Simulation summary

formula, symmetry, system, functional, remark, CBM effective mass [m₀]
CdMnCl4, C2/m, "ultrathin sheet, 1L nanosheet", LDA, doubtful, 1.02
MgZnH3F, Cm, -, PBE, -, 0.48
ZrSn3Se8, P-3m1, "ultrathin sheet, 1L nanosheet", PBE+D3(BJ), doubtful: the gap is so narrow that the bands may be inverted, 0.40
ordered Mg0.5Cd0.5Ga2O4, F-43m, -, LDA, -, 0.25
ordered AlP0.4As0.6, Cm, -, PBE, doubtful, 0.35
rhombohedral Bi2Se3, -, "ultrathin sheet, 1L nanosheet", r2SCAN+D3(BJ), -, 0.13
Ga2TeSe, P-3m1, "sheet, 1 layer", r2SCAN+D3(BJ), -, 0.17
ordered Na0.5Li0.5TaO3, R3, -, PBE, doubtful, 0.90
Hf3S5Se, Cm, -, r2SCAN+D3(BJ), doubtful, 0.60
Mg4H2O5, P-3m1, "sheet, 1 layer", LDA, -, 0.81
ZrSnS4, P2/m, -, r2SCAN+rVV10, doubtful: the gap is so narrow that the bands may be inverted, 0.42
ScAl3Ga4S12, R3, -, mBJ, -, 0.35
GeSb2Se4, R3m, -, r2SCAN+rVV10, doubtful, 0.17
ordered Hf0.75Zr0.25SnS4, P2/m, -, PW91, -, 0.19
Hf2ZrS6, C2/m, "ultrathin sheet, 2 layers thick", LDA, doubtful, 0.42
ordered Sn0.25Ge0.25Si0.5O2, Pmmm, -, LDA, -, 0.31